Simulation summary

| crystal | symmetry | method | result |
|---|---|---|---|
| NiTa2Si2 | #12 | DFT (r2SCAN) | principal component of the electric field gradient at the nickel site 3.22 ×10²¹ V/m²; EFG asymmetry (Ni) 0.11; magnitude of C_Q(Ni) 12.6 MHz; highest Ni NQR frequency 6.32 MHz |
| GaIrV2 | #71 | DFT (r2SCAN) | principal component of the electric field gradient at the vanadium site -2.31 ×10²¹ V/m²; EFG asymmetry (V) 0.85; magnitude of C_Q(V) 2.90 MHz; highest V NQR frequency 0.573 MHz; principal component of the electric field gradient at the gallium site 4.00 ×10²¹ V/m²; EFG asymmetry (Ga) 0.41 |
| Zr3N2 | #164 | DFT (r2SCAN) | principal component of the electric field gradient at the nitrogen site -0.09 ×10²¹ V/m²; EFG asymmetry (N) 0.00; magnitude of C_Q(N) 0.045 MHz; highest N NQR frequency 0.034 MHz |
| CrVC | #14 | DFT (r2SCAN) | principal component of the electric field gradient at the vanadium site -5.43 ×10²¹ V/m²; EFG asymmetry (V) 0.79; magnitude of C_Q(V) 6.82 MHz; highest V NQR frequency 1.36 MHz; principal component of the electric field gradient at the chromium site -3.04 ×10²¹ V/m²; EFG asymmetry (Cr) 0.49 |